First-principles data

| Compound | Symmetry | System | Functional | Remark | Result |
|---|---|---|---|---|---|
| clean α-Al₂O₃(0001) | - | N atom (in C6H16NSi; bonded to 2 C and Si, and to Al of the surface) of the adsorbed product of the step SiH3* → SiH2* + H* (earlier: SiH3(NiPr2) dissociates at its bond to NiPr2), θ = 0.73 nm⁻² | r²SCAN ΔSCF on r²SCAN+rVV10 geometries | not checked against measurements; the product may have lower forms | N 1s XPS chemical shift vs. the N atom bonded to 2 C and Si in the free SiH₃(NiPr₂) molecule -0.62 eV; ΔE_i of the N 1s level w.r.t. N bonded to 2 C and Si in gaseous SiH₃(NiPr₂) 0.60 eV; final-state relaxation contribution to the N 1s BE shift with respect to the N atom bonded to 2 C and Si in the gas-phase SiH₃(NiPr₂) molecule -1.22 eV |
| bare MgO (100) substrate | - | N atom (bonded to 2 C and Zr) of intact adsorbed Zr(NMe2)4, θ = 0.71 nm⁻² | r²SCAN ΔSCF on r²SCAN+rVV10 geometries | not checked against measurements | N 1s binding energy shift with respect to N bound to 2 C and one Zr in gas-phase TDMAZr -0.94 eV; initial-state component of the N 1s chemical shift with respect to nitrogen bonded to 2 C and one Zr in gaseous tetrakis(dimethylamino)zirconium -0.18 eV; final-state component of the N 1s XPS shift relative to N with 2 C and Zr neighbors in gaseous tetrakis(dimethylamido)zirconium -0.76 eV |
| SiO2 on Si3N4 | - | N atom (bonded to 1 B at 1.50 Å and 2 Si at 1.75 to 1.78 Å; bonded to the added B; 5.2 Å into the amorphous Si3N4 from the interface) at a Si dangling bond (backed by three N) with B in place of the Si (charge 0; 6.6 Å into the amorphous Si3N4 from the interface) in a stack | PBEsol ΔSCF on HSE06 geometries | atoms' shifts narrowly missed their lab check; one small model of the interface | ΔE_B(N 1s) relative to the same atom in the defect-free system 0.04 eV; N 1s core-level shift in the initial-state approximation, with respect to the same atom in the absence of the defect -0.03 eV; core-hole screening contribution to the N 1s shift with respect to the same atom in the absence of the defect 0.07 eV |
| TiN(001)/monoclinic HfO₂(010)/TiN(001) capacitor | - | N atom (bonded to 6 Ti at 2.08 to 2.23 Å; 3.0 Å from the defect's centre; 2.1 Å into the electrode from the electrode's other outer plane) at O on N's site (4.2 Å into the electrode from the electrode's outer plane) in a stack | LAK ΔSCF on r²SCAN geometries | atoms' shifts narrowly missed their lab check; one small model of the interface; the stack has a lower, rebuilt form | ΔE_B(N 1s) relative to the same atom in the defect-free system 0.10 eV |
| amorphous SiO₂ with 4.1 OH groups/nm² | - | N atom (in a molecule with no bond to the surface; bonded to 2 C and Hf; one of 3 alike) of intact adsorbed HfCp(NMe2)3, θ = 0.69 nm⁻² | PBEsol ΔSCF on r²SCAN+rVV10 geometries | not checked against measurements; one small patch, and a learned potential made the glass; the surface is metastable, as it has a lower form; at best metastable, as a reacted form is lower | core-level N 1s binding-energy shift relative to N bonded to 2 C and Hf in gaseous HfCp(NMe2)3, a mean over 3 such atoms 0.52 eV |
| HfO₂(1̄11) (monoclinic, hydroxylated, 2.3 terminal OH nm⁻² + 2.3 bridging OH nm⁻²) | - | N atom (bonded to 2 C and Si, and to Hf of the surface) of intact adsorbed SiH3(NEt2), θ = 0.76 nm⁻² | r²SCAN ΔSCF on r²SCAN+rVV10 geometries | not checked against measurements | core-level N 1s binding-energy shift (relative to N bonded to 2 C and Si in gaseous SiH3(NEt2)) -0.95 eV; initial-state part of the N 1s shift (relative to N bonded to 2 C and Si in gaseous SiH3(NEt2)) 0.56 eV; final-state (screening) part of the N 1s shift (relative to N bonded to 2 C and Si in gaseous SiH3(NEt2)) -1.51 eV |
| SiO₂/Al₀.₂₅Ga₀.₇₅N (polar faces) | - | N atom (bonded to 1 Al at 1.83 Å and 3 Ga at 1.96 to 2.06 Å; 2.8 Å from the defect's centre; 1.2 Å into the Al0.25Ga0.75N from the interface at the metal face (0001) of Al0.25Ga0.75N) at a Ga dangling bond (backed by three N) with added F (charge 0; 0.2 Å into the Al0.25Ga0.75N from the interface at the metal face (0001) of Al0.25Ga0.75N) in a stack | r²SCAN ΔSCF on HSE06 geometries | atoms' shifts narrowly missed their lab check; one small model of the interface | ΔE_B(N 1s) relative to the same atom in the defect-free system 0.39 eV |
| bare cubic TaN(100), distorted | - | N atom (bonded to H, C and Si, and to Ta of the surface; one of 2 alike) of intact adsorbed SiH2(NHtBu)2, coverage 0.65 per nm² | PBEsol ΔSCF on r²SCAN+rVV10 geometries | not checked against measurements; the thin slab distorts; the surface is metastable, as it has a lower form; the slab is probably too thin, so it may be 0.4 eV off; the hole is probably overscreened in this small cell | core-level N 1s binding-energy shift (relative to N bonded to H, C and Si in gaseous SiH2(NHtBu)2, after adding the adsorbate-free surface's work function) -0.31 eV |
| O(2×1)/Mo(110) with threefold-hollow adsorption at θ_O = 0.5 | - | N atom (in C9H17N2Zr; bonded to 2 C and Zr) of reacted ZrCp(NMe2)3 (split into C9H17N2Zr (on Mo and O) and C2H6N (on Mo)), θ = 0.89 nm⁻² | r²SCAN ΔSCF on r²SCAN+rVV10 geometries | not checked against measurements; other products may be lower | core-level N 1s binding-energy shift (relative to N bonded to 2 C and Zr in gaseous ZrCp(NMe2)3, a mean over 3 such atoms, after adding the adsorbate-free surface's work function) 0.22 eV; initial-state part of the N 1s shift (relative to N bonded to 2 C and Zr in gaseous ZrCp(NMe2)3, a mean over 3 such atoms, after adding the adsorbate-free surface's work function) 1.95 eV; final-state (screening) part of the N 1s shift (relative to N bonded to 2 C and Zr in gaseous ZrCp(NMe2)3, a mean over 3 such atoms, after adding the adsorbate-free surface's work function) -1.73 eV |
| Si₀.₅Ge₀.₅(100)-(2×1):H with one H per dimer atom | - | N atom (in C9H17N2Zr; bonded to 2 C and Zr; one of 2 alike) of the adsorbed product of the step Si-H* + ZrCp(NMe2)3 → Si-Zr(C5H5)(NMe2)2* + HNMe2, θ = 0.82 nm⁻² | HSE06 ΔSCF on r²SCAN+rVV10 geometries | not checked against measurements; one random arrangement of the alloy; the product may have lower forms | nitrogen 1s core-level binding-energy shift relative to gas-phase CpZr(NMe2)3 N bonded to 2 C and Zr, averaged over 3 atoms -0.16 eV |
| Ir(111)-(2×2) with 0.25 ML of O in fcc sites | - | N atom (bonded to O and Co, and to Ir of the surface) of intact adsorbed Co(CO)3(NO), θ = 0.98 nm⁻² | r²SCAN ΔSCF on r²SCAN+rVV10 geometries | not checked against measurements; partly dissociated, with a bond stretched by over 18%; at best metastable, as a reacted form is lower | N 1s BE shift (adsorbate-free surface WF added, ref. N bound to O and Co in Co(CO)₃(NO) gas) -2.95 eV; initial-state part of the N 1s shift (relative to N bonded to O and Co in gaseous Co(CO)3(NO), after adding the adsorbate-free surface's work function) 0.30 eV; final-state (screening) part of the N 1s shift (relative to N bonded to O and Co in gaseous Co(CO)3(NO), after adding the adsorbate-free surface's work function) -3.25 eV |
| bare InP (110) substrate | - | N atom (in C6H18N3Ti; bonded to 2 C and Ti, and to In of the surface) of the adsorbed product of the step Ti(NMe2)4 → Ti(NMe2)3* + NMe2*, θ = 0.68 nm⁻² | HSE06 ΔSCF on r²SCAN+rVV10 geometries | not checked against measurements; the product may have lower forms | N 1s photoemission binding-energy shift ΔE_b from the N site bonded to 2 C and Ti in an isolated TDMAT molecule 0.62 eV |
| wurtzite GaN | P63mc | Ca on Ga's site next to Sc on Ga's site, charge -1, atom: N with 2 Ga at 1.89 Å, 1 Sc at 2.00 Å and 1 Ca at 2.23 Å, 2.0 Å from the defect | HSE06 ΔSCF on r²SCAN geometries | such values missed their lab check | N 1s binding energy shift with respect to the pristine bulk -1.59 eV |
| hydroxylated β-Ga2O3(010), with 5.8 terminal OH and 5.8 bridging OH per nm² | - | N atom (in C6H18N3Ti; bonded to 2 C and Ti, and to Ga of the surface) of the adsorbed product of the step O-H* + Ti(NMe2)4 → O-Ti(NMe2)3* + HNMe2, coverage 0.73 per nm² | PBEsol ΔSCF on r²SCAN+rVV10 geometries | not checked against measurements; the product may have lower forms | N 1s photoemission binding-energy shift ΔE_b from the N site bonded to 2 C and Ti in an isolated TDMAT molecule -0.06 eV |
| 4H-carborundum | P6₃mc | Sc_Si–N_C center, 4H polytype, charge 0, on the C site with 4 Si at 1.88 to 1.90 Å and the Si site with 4 C at 1.88 to 1.89 Å, atom: N with 3 Si at 1.83 Å and 1 Sc at 2.11 Å, part of the defect | r²SCAN ΔSCF | such values missed their lab check | N 1s binding energy minus that of nitrogen substituting for carbon in charge state +1 -1.18 eV; N 1s BE shift due to initial-state effects, relative to the N-on-C defect at q = +1 -1.36 eV; final-state contribution to the N 1s core-level shift relative to N on the C site in charge state +1 0.18 eV |
| Al2O3 on GaN(0001) | - | N atom (bonded to 3 Ga at 1.92 to 1.93 Å; 2.2 Å from the defect's centre; 6.1 Å into the GaN from the interface at the N face (000-1) of GaN) at a Ga vacancy (charge 0; spin moment 3 μB; 6.1 Å into the GaN from the interface at the Ga face (0001) of GaN) in a stack | r²SCAN ΔSCF on HSE06 geometries | atoms' shifts narrowly missed their lab check; one small model of the interface; the glass has partly ordered; the mean of any spin-split line | ΔE_B(N 1s) relative to the same atom in the defect-free system -1.20 eV |
| W(110), with half a layer of O in threefold hollows (2×1) | - | N atom (in H3N2; bonded to H and N, and to 2 W of the surface) of the adsorbed product of the step N2H4 → NHNH2* + H* (N2H4 dissociates at a bond to H), coverage 0.88 per nm² | RPBE ΔSCF on r²SCAN+rVV10 geometries | not checked against measurements; the product may have lower forms | N 1s binding energy shift with respect to N bound to 2 H and another N in gaseous N₂H₄ (adsorbate-free surface's work function added) -1.51 eV |
| bare (111)-oriented aluminum surface | - | N atom (bonded to 2 C and Si, and to Al of the surface) of intact adsorbed SiMe2(NMe2)2, θ = 0.91 nm⁻² | PBEsol ΔSCF on r²SCAN+rVV10 geometries | not checked against measurements; the hole is probably overscreened in this small cell | N 1s CLS (reference: N bonded to 2 C and Si in gaseous BDMADMS, adsorbate-free surface WF added) 0.41 eV |
| pristine (001) facet of C54-type TiSi₂ | - | N atom (bonded to 2 C and Ti, and to Ti of the surface; one of 2 alike) of intact adsorbed Ti(NMe2)4, θ = 0.64 nm⁻² | RPBE ΔSCF on r²SCAN+rVV10 geometries | not checked against measurements; the thin slab distorts; the surface is metastable, as it has a lower form; partly dissociated, with a bond stretched by over 18% | N 1s binding energy shift with respect to N bound to 2 C and one Ti in gas-phase TDMAT (work function of the adsorbate-free surface added) -1.04 eV |
| bare GaAs (110) substrate | - | N atom (bonded to 2 C and Si, and to Ga of the surface) of intact adsorbed SiMe2(NMe2)2, θ = 0.74 nm⁻² | PBEsol ΔSCF on r²SCAN+rVV10 geometries | not checked against measurements | nitrogen 1s core-level shift (CLS) vs. the N atom with 2 C and one Si as nearest neighbours in the free SiMe2(NMe2)2 molecule 0.61 eV |
| Al₂O₃ on (0001) Al₀.₂₅Ga₀.₇₅N | - | N atom (bonded to 3 Al at 1.81 to 1.82 Å; 0.0 Å from the defect's centre; 1.3 Å into the Al0.25Ga0.75N from the interface at the N face (000-1) of Al0.25Ga0.75N) at an N dangling bond (backed by three Al) (charge -1; 1.3 Å into the Al0.25Ga0.75N from the interface at the N face (000-1) of Al0.25Ga0.75N) in a stack | PBEsol ΔSCF on HSE06 geometries | atoms' shifts narrowly missed their lab check; one small model of the interface; the glass has partly ordered | ΔE_B(N 1s) relative to the same atom in the defect-free system -2.65 eV; N 1s core-level shift in the initial-state approximation, with respect to the same atom in the absence of the defect -2.11 eV; core-hole screening contribution to the N 1s shift with respect to the same atom in the absence of the defect -0.54 eV |
| Si₃N₄/GaN (polar faces) | - | N atom (bonded to 2 Si at 1.72 to 1.77 Å and 1 Ga at 1.97 Å; 0.0 Å from the defect's centre; 1.3 Å into the amorphous Si3N4 from the interface at the Ga face (0001) of GaN) at an N dangling bond (backed by two Si and one Ga) (charge -1; 1.3 Å into the amorphous Si3N4 from the interface at the Ga face (0001) of GaN) in a stack | PBEsol ΔSCF on HSE06 geometries | atoms' shifts narrowly missed their lab check; one small model of the interface; includes this model's interface dipole | N 1s BE shift (reference: mean line position inside defect-free GaN) -0.68 eV; initial-state part of ΔE_B(N 1s) w.r.t. the mean E_B of interior sites in GaN with the defect absent -1.12 eV; N 1s final-state shift vs. the average peak position in the interior of the pristine GaN 0.44 eV |
| bare TiN (100) substrate | - | N atom (in C9H17HfN2; bonded to 2 C and Hf, and to Ti of the surface; one of 2 alike) of the adsorbed product of the step HfCp(NMe2)3 → Hf(C5H5)(NMe2)2* + NMe2*, θ = 0.86 nm⁻² | RPBE ΔSCF on r²SCAN+rVV10 geometries | not checked against measurements; the program warned about the relaxation's electronic state; the product may have lower forms; the hole is probably overscreened in this small cell | core-level N 1s binding-energy shift (relative to N bonded to 2 C and Hf in gaseous HfCp(NMe2)3, a mean over 3 such atoms, after adding the adsorbate-free surface's work function) -1.02 eV |
| Ru(0001)-(1×1)-H with H in all fcc hollows | - | N atom (bonded to 2 C and Si; N-C 1.46 to 1.47 Å, N-Si 1.72 Å) of intact adsorbed SiH2(NEt2)2, θ = 0.63 nm⁻² | RPBE ΔSCF on r²SCAN+rVV10 geometries | not checked against measurements; at best metastable, as a reacted form is lower | core-level N 1s binding-energy shift (relative to N bonded to 2 C and Si in gaseous SiH2(NEt2)2, after adding the adsorbate-free surface's work function) -0.58 eV |